Computed values

1. V4Mo2MnFe in Pmm2: r2SCAN meta-GGA volumetric mass density 8.101 g cm⁻³, mean nearest-neighbour distance 2.497 Å, unit cell dimension a 2.958 Å, cell parameter along the b axis 4.183 Å, cell parameter along the c axis 8.388 Å, mean bond length at the Mn site for 14-fold coordination 2.701 Å
2. Mg4Zr4Pd3AuIn4 in P-43m: r2SCAN meta-GGA volumetric mass density 7.635 g cm⁻³, mean nearest-neighbour distance 2.928 Å, unit cell dimension a 6.787 Å, mean bond length at the Pd site for 8-fold coordination 2.932 Å, mean bond length at the Au site for 8-fold coordination 2.960 Å
3. Ti2TaCrN3 in C2/m: r2SCAN meta-GGA volumetric mass density 8.226 g cm⁻³, mean nearest-neighbour distance 2.059 Å, mean bond length at the Cr site for 4-fold coordination 2.078 Å, mean bond length at the Ta site for 4-fold coordination 2.121 Å
4. Ca5In in P-1: r2SCAN meta-GGA volumetric mass density 2.327 g cm⁻³, mean nearest-neighbour distance 3.417 Å, mean bond length at the In site for 8-fold coordination 3.389 Å
5. Ti4Ru3Ag in Fmmm: r2SCAN meta-GGA volumetric mass density 8.305 g cm⁻³, mean nearest-neighbour distance 2.670 Å, unit cell dimension a 6.245 Å, cell parameter along the b axis 8.802 Å, cell parameter along the c axis 17.54 Å, mean bond length at the Ag site for 8-fold coordination 2.709 Å
6. CaZnW2O8 in I-4: HSE06 hybrid DFT volumetric mass density 6.873 g cm⁻³, mean nearest-neighbour distance 1.885 Å, unit cell dimension a 5.146 Å, cell parameter along the c axis 10.97 Å, mean bond length at the Ca site for 8-fold coordination 2.409 Å, mean bond length at the Zn site for 8-fold coordination 2.337 Å
7. Ir3SeSTe4 in Cm: r2SCAN meta-GGA volumetric mass density 9.991 g cm⁻³, mean nearest-neighbour distance 2.539 Å, unit cell dimension a 19.42 Å, cell parameter along the b axis 3.914 Å, cell parameter along the c axis 5.248 Å, angle between the a and c axes of the conventional cell 93.44 deg
8. Al3In3Ga2P2As6 in Cm: r2SCAN meta-GGA volumetric mass density 4.625 g cm⁻³, mean nearest-neighbour distance 2.460 Å, unit cell dimension a 27.79 Å, cell parameter along the b axis 4.073 Å, cell parameter along the c axis 7.060 Å, angle between the a and c axes of the conventional cell 104.7 deg
9. TaMo5Pt10 in Immm: r2SCAN meta-GGA volumetric mass density 17.64 g cm⁻³, mean nearest-neighbour distance 2.725 Å, unit cell dimension a 7.731 Å, cell parameter along the b axis 7.809 Å, cell parameter along the c axis 8.145 Å, mean bond length at the Mo site for 12-fold coordination 2.787 Å
10. K2PtIBr3 in Amm2: GGA-PBEsol volumetric mass density 4.356 g cm⁻³, mean nearest-neighbour distance 2.722 Å, unit cell dimension a 4.409 Å, cell parameter along the b axis 10.92 Å, cell parameter along the c axis 10.13 Å, ⟨dNN⟩ for Br 2.444 Å
11. CdHgZn2Te3Se in Pm: GGA-PBEsol volumetric mass density 6.350 g cm⁻³, mean nearest-neighbour distance 2.595 Å, unit cell dimension a 7.187 Å, cell parameter along the b axis 4.368 Å, cell parameter along the c axis 7.544 Å, angle between the a and c axes of the conventional cell 90.01 deg
12. SrCaCu2O4 in I4/mmm: r2SCAN meta-GGA volumetric mass density 5.286 g cm⁻³, mean nearest-neighbour distance 2.095 Å, unit cell dimension a 5.492 Å, cell parameter along the c axis 6.642 Å, mean bond length at the Sr site for 8-fold coordination 2.555 Å, mean bond length at the Ca site for 8-fold coordination 2.555 Å